Simulation summary

According to DFT-HSE06, TiMo6Co (space group C2/m, no. 12) has a DOS within ~0.4 eV of E_F of 0.562 states/eV per atom, a spin polarization near the Fermi level of 12.10 % and a largest on-site spin moment of 2.149 Bohr magnetons.

At the r²SCAN+SOC level, the (110) surface of Ta5VMo4 (space group P4/mmm) (6.8 Å film) shows a WF of 4.80 eV.

At the PBEsol+D3(BJ) level, Ba4SrAu2O8 (space group I4/mmm, no. 139) (remark: doubtful: it includes the strain energy of another functional's geometry) shows a heat of formation of -2.16 eV per atom.

At the vdW-DF2 level, NbVB2 (space group Pm) shows a DOS within ~0.4 eV of E_F of 0.312 states/eV per atom.

At the vdW-DF-cx level, the (10-10) surface of Sc2Te3 (space group R-3) (8.1 Å film) (remark: doubtful: it includes the strain energy of another functional's geometry) shows a γ_surf of 0.67 J/m².

At the DFT-r2SCAN level, Ru4IrRhCo8 (space group Pm, no. 6) shows a net spin moment of 1.20 μ_B/atom.

According to PBEsol+SOC, the Ti6Al2C (111) surface (space group Fm-3m, no. 225) (t_film = 4.7 Å) has a DOS within ~0.2 eV of E_F of 1.248 states/eV per atom, a largest on-site spin moment of 0.588 Bohr magnetons and a maximum absolute m_orb over all atomic sites of 0.010 Bohr magnetons.

According to rVV10, ScSeCl (space group Pmmn, no. 59) (remark: without LO-TO splitting) has a highest optical phonon frequency at Γ of 307 cm⁻¹.